First-principles data

Formula, Space group, System, Functional, Remark, Formation enthalpy [eV]
Na3AgIn2 intermetallic, Fd-3m, "neutral In(i), 24-atom host supercell, chemical potentials taken from the elemental phases", SevenNet-l3i5 (machine-learned potential), -, 0.45
GaAl3P3As, Pmm2, "neutral Al vacancy (site 3 of 3), 32-atom cell, from the pure elements", MACE-MPA-0 (machine-learned potential), "doubtful: the cell, or its vacuum, may be too small for this result", 3.80
PaIr3 intermetallic, P4/mmm, "neutral Ir(Pa), Ir-rich chemical potentials, 32 atoms per supercell, biaxial ε_∥ = +2.4% in (001)", r2SCAN, doubtful: it includes the strain energy of another functional's geometry, 2.54
aluminum nitride, -, "neutral V(Al), 36-atom cell, Al-rich growth conditions", r2SCAN, doubtful: it includes the strain energy of another functional's geometry, 9.53
InGaTe2, P-6m2, "neutral In vacancy, 32-atom cell, from the pure elements", PET-OMat-S+D3(BJ) (machine-learned potential), -, 1.87
Na4MnN2S, P4/mmm, "neutral S(N), 32-atom host supercell, chemical potentials taken from the elemental phases", PET-OMat-S (machine-learned potential), -, -1.08
ordered LiCuSe0.5Te0.5, P4mm, "neutral Te(Se), 24-atom host supercell, chemical potentials taken from the elemental phases", PET-OMAD-S (machine-learned potential), -, 0.42
YAl2N3, P-3m1, "neutral Y-on-Al antisite, 24-atom cell, from the pure elements", PBE, -, 0.21
aluminum antimonide, -, "neutral V(Al), 32-atom cell, Al-rich growth conditions", vdW-DF, doubtful: it includes the strain energy of another functional's geometry, 2.25
Be4TeO7, F-43m, "neutral H(i), 48-atom host supercell, chemical potentials taken from the elemental phases", SevenNet-0 (machine-learned potential), -, -0.63
W2MoGe2Si4, Fmm2, "neutral Ge(Si) (next to 4 Ge, 1 Mo, 1 Si and 4 W), 27-atom host supercell, chemical potentials taken from the elemental phases", PBEsol, -, 0.64
CSi7, P1, "neutral Si(C), biaxial strain: -0.75%, strain plane: (001) in the ordered crystal's basis, cell size: 32 atoms, C-rich chemical potentials", PET-OMat-S (machine-learned potential), -, -0.80
Cu2InGaO4, P-6m2, "neutral Ga-on-Cu antisite (site 1 of 3), 48-atom cell, from the pure elements", MACE-MPA-0 (machine-learned potential), -, -0.22
magnesium copper oxide (Mg3CuO4), Pm-3m, "neutral V(O) (next to 6 Mg), 32-atom host supercell, chemical potentials taken from the elemental phases", SevenNet-0 (machine-learned potential), -, 5.47
B2NP, R3m, "neutral H(i), 28-atom host supercell, chemical potentials taken from the elemental phases", LDA, -, 0.54
H12CrN4Cl2I, C2/m, "neutral I(Cl), 40-atom host supercell, chemical potentials taken from the elemental phases", SevenNet-l3i5 (machine-learned potential), doubtful: it relaxed to a cell whose proportions differ from the given one's by over 8%, 1.13
Ca4In2N, I41/amd, "neutral C interstitial, 28-atom cell, from the pure elements", r2SCAN, doubtful: it includes the strain energy of another functional's geometry, 2.31
zinc silicon nitride, P3m1, "neutral V(N) (next to 3 Si and 1 Zn), 36-atom host supercell, chemical potentials taken from the elemental phases", PBE+D3, doubtful: it includes the strain energy of another functional's geometry, 4.63
AlBN2, Pm, "neutral V(B), 32-atom host supercell, chemical potentials taken from the elemental phases", PBEsol, -, 5.09
rubidium palladium silver fluoride (Rb2PdAgF6), I4/mmm, "neutral V(Rb), 30-atom host supercell, chemical potentials taken from the elemental phases", r2SCAN, doubtful: this method may have relaxed the cell to another structure than the given one, 4.12
Al3N2P, P3m1, "neutral V(Al) (site 3 of 6), 36-atom host supercell, chemical potentials taken from the elemental phases", PET-OMat-S (machine-learned potential), -, 5.14
ordered Ge0.125Si0.875, R3m, "neutral V(Si) (site 3 of 7), 32-atom cell, Si-rich growth conditions", PBE, doubtful: it includes the strain energy of another functional's geometry, 2.20
Na3Li3Cl4I2, P2/m, "neutral V(Cl) (site 2 of 2), 24-atom host supercell, chemical potentials taken from the elemental phases", AM05, doubtful: it includes the strain energy of another functional's geometry, 4.25
MgCdZn2S4, Amm2, "neutral S vacancy (next to 2 Mg and 2 Zn), 32-atom cell, from the pure elements", PET-OMat-S (machine-learned potential), -, 4.02